Computed values

diffusion of the Ti self-interstitial along the Σ5 (310)[001] symmetric tilt grain boundary in rock-salt TiN; RPBE (remark: not checked against measurements); point-defect segregation energy from bulk TiN (negative if exothermic): -7.31 eV